{"compound": "tetragonal FeCu2Ga", "space_group": "P4/mmm", "system": "with the lattice vectors of FeNi2Ga", "method": "MS-PBEl", "computed band gap [eV]": 0.00}
{"compound": "trigonal Cd2Hg6S5Te3", "space_group": "P3m1", "method": "Stillinger-Weber (force field)", "elastic constant C44 [GPa]": 19.09, "Poisson's ratio (Hill average)": 0.337, "longitudinal speed of sound in a polycrystal [km/s]": 3.295, "transverse speed of sound in a polycrystal [km/s]": 1.633, "elastic Debye temperature [K]": 179.8}
{"compound": "cubic Ca6SnSiNF", "space_group": "F-43m", "method": "r2SCAN", "formation energy [eV/atom]": -1.34}
{"compound": "HgGaN3O6", "space_group": "R3", "method": "r2SCAN", "computed band gap [eV]": 1.61}
{"compound": "beta-CoB4O7", "system": "spin-restricted", "method": "BLYP+U", "computed band gap [eV]": 0.00}
{"compound": "rhombohedral Ti3Si4C7", "space_group": "R3m", "system": "(0001) biaxial strain, ε = +2.4%", "method": "WC", "hole mass (harmonic mean over directions) [m_e]": 3.021}
{"compound": "trigonal ThCu2Sb2", "space_group": "P-3m1", "system": "(0001) biaxial strain, ε = +2.25%", "method": "HSE06", "density of states within about 0.2 eV of the Fermi level [states/eV per atom]": 0.065}
{"compound": "Y2Mn3NiSi4", "space_group": "P-4m2", "method": "LDA", "computed band gap [eV]": 0.00}
{"compound": "monoclinic Cs2PdHg2Cl8", "space_group": "C2/m", "method": "PBEsol", "volume [Å³/atom]": 29.5}
{"compound": "Ti3TaMg2C2", "space_group": "P3m1", "method": "LDA", "density of states within about 0.2 eV of the Fermi level [states/eV per atom]": 0.813}
{"compound": "alpha-TeVO4", "system": "(100) biaxial strain, ε = +0.5%", "method": "PBEsol", "computed band gap [eV]": 0.16}
{"compound": "orthorhombic Fe2PtAu3Ir2", "space_group": "Pmmm", "system": "(010) biaxial strain, ε = +1.6%", "method": "PBEsol", "longest distance from Au to its first shell of neighbours [Å]": 2.806, "strain normal to the (010) plane [%]": -2.098}